Computed values

compound  space group  theory  result
Fr2RbTlBr6  Fm-3m  r2SCAN+rVV10  NN Tl–Br separation 2.73 angstrom; NN Rb–Br separation 3.16 angstrom; NN Fr–Br separation 4.17 angstrom
cubic Ga12RhU4  Im-3m  DFT-r2SCAN  NN Rh–Ga separation 2.50 angstrom; minimum Ga–Ga interatomic distance 2.80 angstrom; NN U–Ga separation 3.04 angstrom
monoclinic Tm2LaCs3Te6  C2/m  r2SCAN+rVV10  NN Tm–Te separation 3.07 angstrom; NN La–Te separation 3.21 angstrom; NN Cs–Te separation 3.71 angstrom
monoclinic PdLiNaF5  C2/c  DFT-r2SCAN  NN Li–F separation 1.84 angstrom; NN Pd–F separation 1.95 angstrom; NN Na–F separation 2.26 angstrom